AlInSb2 [P-4m2], neutral In vacancy, pure-element reservoirs, 32-atom supercell | PET-OMat-S (machine-learned potential) | energy of formation: 2.13 eV
Mo2NbSe8W [Imm2], neutral Se vacancy (site 2 of 4), pure-element reservoirs, 24-atom supercell | r²SCAN+rVV10 (remark: doubtful: the cell may not be fully relaxed) | energy of formation: 3.41 eV
Ba2CuO6W [I4/mmm], neutral O vacancy (6-fold site), pure-element reservoirs, 30-atom supercell | r2SCAN meta-GGA | energy of formation: 3.31 eV
Ba3O9TiZr2 [P-3m1], neutral Ba interstitial, pure-element reservoirs, 30-atom supercell | r2SCAN meta-GGA | energy of formation: 8.26 eV
Al2Ga5InN8 [P-42m], neutral Al vacancy (site 2 of 2), pure-element reservoirs, 32-atom supercell | r²SCAN+rVV10 | energy of formation: 9.37 eV
CdZnSe2 [R3m], neutral Zn vacancy (site 2 of 2), 32-atom cell, from the pure elements | DFT (PBEsol) | energy of formation: 3.09 eV
Hf5Pt3 [P63/mcm], neutral Pt vacancy, 32-atom cell, Pt-rich | HSE06 hybrid DFT (remark: doubtful: it includes the strain energy of another functional's geometry) | energy of formation: 4.59 eV
AlBa3O9Sn2 [P-3m1], neutral Al interstitial, pure-element reservoirs, 30-atom supercell | r²SCAN+rVV10 | energy of formation: -2.49 eV
In2GaAsSb2 [I-4m2], neutral Sb vacancy, 30-atom cell, from the pure elements | r2SCAN meta-GGA (remark: doubtful) | energy of formation: 2.54 eV
FeMg2Pd9 [P4/mmm], neutral Mg-on-Pd antisite defect (site 3 of 4), pure-element reservoirs, 48-atom supercell | r2SCAN meta-GGA | energy of formation: -0.90 eV
AsPSc2 [R-3m], neutral interstitial Li, pure-element reservoirs, 28-atom supercell | TM (remark: doubtful: it includes the strain energy of another functional's geometry) | energy of formation: 0.46 eV
Cd3S4Se4Zn5 [P3m1], neutral Cd vacancy (site 2 of 3), pure-element reservoirs, 48-atom supercell | DFT (PBEsol) | energy of formation: 2.61 eV
V3P [Pm-3n], neutral V vacancy, 32-atom cell, V-rich | HSE06 hybrid DFT (remark: doubtful: it includes the strain energy of another functional's geometry) | energy of formation: 2.94 eV
C2FSc4 [R-3m], neutral F interstitial, pure-element reservoirs, 28-atom supercell | SG4 (remark: doubtful: it includes the strain energy of another functional's geometry) | energy of formation: -5.94 eV
Ca2Pt3Rh [R-3m], neutral interstitial O, pure-element reservoirs, 24-atom supercell | r2SCAN meta-GGA | energy of formation: -0.75 eV
InPd5 [R32], neutral interstitial B, supercell of 24 atoms, under palladium-rich conditions | r2SCAN meta-GGA (remark: doubtful) | energy of formation: -0.08 eV
Hg2SeTe5Zn4 [P3m1], neutral Te vacancy (site 3 of 5), pure-element reservoirs, 36-atom supercell | DFT (PBEsol) (remark: doubtful: the cell, or its vacuum, may be too small for this result) | energy of formation: 1.86 eV
In7NP6 [Imm2], neutral P vacancy (site 3 of 3), pure-element reservoirs, 28-atom supercell | r2SCAN meta-GGA | energy of formation: 2.41 eV
Nb5S2 [P-1], neutral Nb vacancy (4-fold site), supercell of 28 atoms, under sulfur-rich conditions | MACE-MPA-0 (machine-learned potential) | energy of formation: 0.21 eV
SnGeSi12 [R3m], neutral Si-on-Sn antisite, 56-atom cell, from the pure elements | MACE-MPA-0 (machine-learned potential) | energy of formation: -0.62 eV
Nb3WAl2C2 [P3m1], neutral Al vacancy (next to 6 Al and 6 Nb), 32-atom cell, from the pure elements | TM (remark: doubtful: it includes the strain energy of another functional's geometry) | energy of formation: 3.47 eV
In3N8Sc5 [Pmmm], neutral N vacancy (site 1 of 4), pure-element reservoirs, 32-atom supercell | N12 (remark: doubtful: it includes the strain energy of another functional's geometry) | energy of formation: 1.24 eV
TiSn4Se10 [P-3m1], neutral Se vacancy (site 5 of 5), 45-atom cell, from the pure elements | rVV10 | energy of formation: 0.86 eV
C2N3Nb3Ta2 [P3m1], neutral C interstitial, pure-element reservoirs, 40-atom supercell | DFT (PBEsol) (remark: doubtful) | energy of formation: 0.64 eV